First-principles data

With optB88-vdW, we obtain for Ti_Np in NpSi₃ (P4/mmm) (substituted fraction x = 1/8) (remark: doubtful: it includes the strain energy of another functional's geometry) a substitution energy of 1.1 eV. Calculations on In₃Se₄ (C2/m) with rev-vdW-DF2 yield a volume of 26 Å³ per atom. Calculations on Sc₅As₃ (P6₃/mcm) with HSE06 yield a density of states within about 0.4 eV of the Fermi level of 0.561 states/eV per atom. With PBEsol+DMFT, we obtain for Cu₂Cr₃TaS₈ (R-3m) (remark: not the ground state) a largest lasting moment of a d shell in the paramagnet of 3.089 μB and a largest instantaneous moment of a d shell of 3.322 μB. Calculations on P_N (next to 4 Al) in ScAl₃N₄ (Amm2) (substituted fraction x = 1/32) with HSE06 yield a lattice constant a of 3.192 Å, a lattice constant b of 6.431 Å, a lattice constant c of 9.055 Å, a mean distance from the doped site to its 4 nearest neighbours of 2.273 Å and a change in volume per atom of 2.091 %. Calculations on V_Mn[0] in MnHgSe₂ (P6₃/mmc) (32-atom host supercell) with PBEsol yield a density of states within about 0.4 eV of the Fermi level of 0.461 states/eV per atom, a spin polarisation near the Fermi level of -14.11 %, a net spin moment of the cell of 17.87 μB and a largest spin moment on one atom of 2.662 μB. With HSEsol, we obtain for Nb₂SiSSe (P3m1) a density of states within about 0.4 eV of the Fermi level of 0.297 states/eV per atom. Calculations on the Sn₅SSe₄ (110) surface (I4/mmm) (11.8 Å thin film) with MS1 yield an ionization potential of 4.1 eV. With HSE06, we obtain for a neutral Sn interstitial in InAuNiSn (P3m1) (36-atom cell) a density of states within about 0.4 eV of the Fermi level of 0.347 states/eV per atom. Calculations on V_Au[0] in Hf₃IrAu₂Al₃ (P31m) (relative to the pure elements, supercell of 27 atoms) with r2SCAN yield a formation energy of 3.3 eV. With MS1, we obtain for the hexagonal potassium bismuthide (0001) surface (P6₃/mmc) (10.9 Å thin film) (remark: doubtful: it includes the strain energy of another functional's geometry) a surface energy of 0.2 J/m². Calculations on Hf5Co4Pd (P4/mmm) with r2SCAN yield a density of states within about 0.4 eV of the Fermi level of 0.578 states/eV per atom, a spin polarisation near the Fermi level of 33.86 % and a largest spin moment on one atom of 1.487 μB. Calculations on V₆AlSn (Pm-3) with LDA yield a density of states within about 0.4 eV of the Fermi level of 1.417 states/eV per atom, a spin polarisation near the Fermi level of -1.16 % and a largest spin moment on one atom of 0.036 μB. Calculations on the Mg₂CdZn₂S₅ (100) surface (I-4m2) (5.9 Å thin film) with N12 yield an electron affinity of 3.3 eV. With PBEsol, we obtain for the (110) surface of Ba3SrCa2 (P4/mmm) (6.6 Å film) a density of states within about 0.2 eV of the Fermi level of 1.388 states/eV per atom. With r2SCAN+SOC, we obtain for the La₄InTe₃ (100) surface (I4/mmm) (16.0 Å thin film) a density of states within about 0.2 eV of the Fermi level of 0.424 states/eV per atom. With HSE06, we obtain for the Ti₂Pt₃ (010) surface (Cmcm) (7.1 Å thin film) (remark: doubtful: it includes the strain energy of another functional's geometry) a surface energy of 1.7 J/m². With PBEsol+DMFT, we obtain for Ga_Au in Au₂Pd₃Sn₂ (C2/m) (substituted fraction x = 1/8) a largest lasting moment of a d shell in the paramagnet of 0.016 μB and a largest instantaneous moment of a d shell of 0.676 μB. Calculations on Cu substituting for Au in NiAu2In (P4/mmm) (1 in 16) with HSE06 yield a density of states within about 0.4 eV of the Fermi level of 0.349 states/eV per atom. Calculations on CsKAgSb (Ama2) with HISS (remark: doubtful) yield a hole mass (harmonic mean over directions) of 1.622 m_e. With N12, we obtain for Si_Fe[0] (14-fold site) in Fe₆BSi₂ (P31m) (relative to the pure elements, supercell of 27 atoms) (remark: doubtful: it includes the strain energy of another functional's geometry) a formation energy of 0.1 eV. With LDA, we obtain for V_Hg[0] (next to 1 S and 3 Se) in Hg₂Zn₅S₄Se₃ (Cm) (42-atom host supercell) a theoretical widest gap near the Fermi level of 0.222 eV and a theoretical gap between filled and empty levels of 0.000 eV. With vdW-DF3-opt2, we obtain for Zn_Bi[0] in Pd₆ZnBi (P4/mmm) (relative to the pure elements, supercell of 32 atoms) (remark: doubtful: it includes the strain energy of another functional's geometry) a formation energy of 0.2 eV. Calculations on the (110) surface of Ti5MnRh4 (P4/mmm) (8.4 Å film) with r2SCAN yield a surface energy of 2.2 J/m².